DFT results

According to BEEF-vdW, VRuIrGa [F-43m] (remark: doubtful: it includes the strain energy of another functional's geometry) has a formation enthalpy of -0.42 eV atom⁻¹.
According to PBEsol+DMFT, Cr4BiSe8 [R-3m] has a largest screened d-shell local moment in the paramagnetic phase of 3.268 Bohr magnetons and a maximum instantaneous local moment of a d shell of 3.491 Bohr magnetons.
According to HISS, neutral Va_Mn in YMnC₂ [P6₃/mmc, #194] (32 atoms/cell) has a mean density of states in a window of roughly ±0.4 eV centred on EF of 0.185 states/eV per atom, a spin polarisation near the Fermi level of -33.62 %, a total magnetization of the cell of 23.4 Bohr magnetons and a highest spin moment of any atom of 3.671 Bohr magnetons.
According to HSE12s, PbMn2I6 [C2/m] has a magnetic moment per atom of 1.11 μB per atom.
At the r2SCAN+rVV10 level, Fe_Co in CoAuSn₂ [P3̄m1, #164] (1 out of 9) shows a mean density of states in a window of roughly ±0.4 eV centred on EF of 0.544 states/eV per atom, a spin polarisation near the Fermi level of 0.45 % and a highest spin moment of any atom of 2.531 Bohr magnetons.
According to HISS, Rb2TeO2F4 [I4/m] has a theoretical width of the largest electronic gap close to EF of 6.632 eV and a theoretical highest occupied to lowest unoccupied eigenvalue gap of 6.632 eV.
At the DFT-PBEsol level, Hf₄NbN₅ [I4/m, #87] shows a frequency of the lowest Γ-point optical mode (negative values denote imaginary frequencies) of 112.3 cm^-1.
At the rVV10 level, TiP₂S₆ [R3, #146] shows a me* of 1.70 m_0.
At the DFT-PBEsol level, PdAg₈ [I4/mmm, #139] shows a formation enthalpy of -0.03 eV atom⁻¹.
At the DFT (r2SCAN) level, BaUTe₄ [C2/m, #12] shows a mean density of states in a window of roughly ±0.4 eV centred on EF of 0.594 states/eV per atom, a spin polarisation near the Fermi level of 83.86 % and a highest spin moment of any atom of 2.534 Bohr magnetons.
According to DFT (r2SCAN), a two-dimensional (2D) nanosheet of SnPt₂Se₆ [P3̄1m, #162] (N = 2 layers) has a me* of 0.92 m_0.
At the DFT (r2SCAN) level, neutral Va_Pd in YPdGa₂ [Cmcm, #63] (32 atoms/cell) shows an average outward breathing displacement of the defect's nearest neighbours of -0.029 Å and a largest displacement of a host atom of 0.137 Å.
According to hybrid DFT (HSE06), a neutral Zr vacancy in HfZrCu2Sn4 [P4mm] (32-atom cell) has a mean density of states in a window of roughly ±0.4 eV centred on EF of 0.356 states/eV per atom.
According to r2SCAN+D3(BJ), an AgCu₅(010) slab [Amm2, #38] (3.9 Å thick) has a mean density of states in a window of roughly ±0.2 eV centred on EF of 0.281 states/eV per atom.
At the rVV10 level, a BaIrCu(100) slab [C2/m, #12] (21.2 Å thick) (remark: doubtful: it includes the strain energy of another functional's geometry) shows a surface formation energy of 0.70 J/m2.
According to DFT (r2SCAN), the (110) surface of W4Mo4Cr [Fmmm] (8.0 Å film) has a surface formation energy of 3.55 J/m2.
At the r2SCAN+SOC level, a CaF2-type platinum dialuminide(311) slab (14.2 Å thick) shows a mean density of states in a window of roughly ±0.2 eV centred on EF of 0.404 states/eV per atom.
At the DFT-PBEsol level, ZrTiNbN₃ [C2/c, #15] shows a mean density of states in a window of roughly ±0.4 eV centred on EF of 0.408 states/eV per atom.
At the PBEsol+DMFT level, Cd_Zn in MnZnTi₂O₆ [R3, #146] (1 out of 4) shows a largest screened d-shell local moment in the paramagnetic phase of 4.787 Bohr magnetons and a maximum instantaneous local moment of a d shell of 4.809 Bohr magnetons.
According to HSEsol, Ti_Zr in ZrPd₃Ge₂ [Pmc2₁, #26] (1 out of 4) has a mean density of states in a window of roughly ±0.4 eV centred on EF of 0.422 states/eV per atom.
At the hybrid DFT (HSE06) level, a (010) thin film of MnIr₅ (approx. thickness 11 Å, Pt instead of the outermost Ir) shows a mean density of states in a window of roughly ±0.2 eV centred on EF of 0.486 states/eV per atom, a spin polarisation near the Fermi level of 12.14 % and a highest spin moment of any atom of 4.076 Bohr magnetons.
According to PET-OMat-S (machine-learned potential), Sn_Hf in Ca₃Hf₂TaN₆ [C2/m, #12] (1 out of 6) has a substitution energy of 5.49 eV.
At the DFT (r2SCAN) level, SnHgS2 [P-1] shows a lattice parameter a of 3.836 Å, a lattice parameter b of 5.343 Å, a c-axis lattice parameter of 9.779 Å, a mass density of 6.581 g/cm^3, an average nearest-neighbor distance of 2.551 Å and a min. internuclear distance of 2.439 Å.
According to DFT (r2SCAN), neutral Va_O (site 2 of 4) in BaLaNiBiO₆ [Cm, #8] (30 atoms/cell) has an average outward breathing displacement of the defect's nearest neighbours of -0.216 Å and a largest displacement of a host atom of 0.418 Å.